First-principles data

compound & space group & system & functional & remark & result & observed \\
\hline
VPtSe4 & C2/m & sheet, 2 layers & HSE06+D3(BJ) & - & calculated electronic band gap 0.78 eV & - \\
rhombohedral KFrI$_2$ (10-10) & R-3m & 9.0 Å thick layer & HISS+SOC & - & calculated electronic band gap 3.50 eV & - \\
Pd$_2$PtHf & - & (100)-oriented slab, t$_{film}$ ≈ 10 Å, surface ∥ parent {110}_tet, Cu replacing the outermost Pd & DFT (PBEsol) & - & average nearest-neighbor distance 2.684 Å; thickness between the outermost atoms 7.656 Å; distance from a substituted site to the nearest host atom in the film 2.666 Å & - \\
Fe2Co2Ge & - & (0001) film, about 12 Å thick (on the ordered crystal's own axes), with Ru for the outermost Fe & DFT-LDA & - & net spin moment 1.30 μB per atom & - \\
hexagonal calcium fluoride (CaF$_2$) & P-62m & v$_\text{F}$ (q = 0) (4-fold site), 54 atoms per supercell & hybrid DFT (HSE06) & - & calculated largest gap near E$_F$ 6.897 eV; calculated E$_{gap}$ (HOMO-LUMO) 2.023 eV; cell spin magnetic moment 1 μB; largest atomic spin magnetic moment 0.050 μB & undoped CaF2 (Fm-3m): band gap = 12.6 eV \\
monoclinic BiBa$_2$SbO$_6$ & - & Ge$_\text{Bi}$, on 1 of 4 sublattice sites & hybrid DFT (HSE06) & - & substitutional energy 0.63 eV & - \\
hexagonal Na3P & P63/mmc & (10-10) surface, 4.3 Å film & DFT (r2SCAN) & - & electron affinity (EA) 2.00 eV & - \\
NbPt & Pmma & - & PBEsol+DMFT & - & largest long-lived d-shell local moment in the paramagnetic state 0.172 μB; largest instantaneous d-shell moment m$_{inst}$ 1.742 μB; quasiparticle mass renormalization 1.124 & - \\
orthorhombic AlNiCa (010) & Pbcm & 7.5 Å thick layer & DFT (r2SCAN) & - & average nearest-neighbor distance 2.552 Å; separation of the film's two opposite outermost atomic planes 6.517 Å; minimum atomic pair distance r$_{min}$ 2.318 Å & - \\
triclinic potassium hydrogen selenite (KHSeO$_3$) & P-1 & - & DFT (r2SCAN) & - & volume 14.2 Å³ per atom & - \\
rhombohedral ordered AlAs$_{0.6}$Sb$_{0.4}$ & R3m & P$_\text{As}$ (site 1 of 3), on 1 of 21 sublattice sites & DFT (PBEsol) & - & substitutional energy -0.14 eV & - \\
Hf3Ti2In3 & P63/mcm & (10-10) surface, 14.2 Å film & HSE12s & doubtful: it includes the strain energy of another functional's geometry & specific surface energy 1.73 J/m^2 & - \\